First-principles data

PET-OMAD-S (machine-learned potential) predicts that the point defect S_C (next to 2 W) in orthorhombic yttrium tungsten carbide YWC2 (Pnma, orthorhombic) (1 out of 16) has a substitution energy E_sub of -1.12 eV.

r2SCAN meta-GGA gives the point defect Br_O (site 1 of 2) in monoclinic NiB2O4 (C2/c, monoclinic) (12.5% Br-doped) (remark: not the ground state) a total magnetic moment per cell of 3 μ_B and a maximum local spin moment of 1.408 μ_B.

DFT-LDA predicts that a (001) slab of tetragonal yttrium gallium nitride Y4Ga2N (I4/mmm, tetragonal) (7.4 Å slab) has a theoretical band gap E_g of 0.00 eV.

HSE06 hybrid DFT gives Si substituting for As in Rb2SrCaAs2 (P-4m2) (1 in 8) a theoretical largest energy gap near the Fermi level of 0.842 eV, a theoretical E_LUMO − E_HOMO of 0.842 eV and a total magnetic moment per cell of 1 μ_B.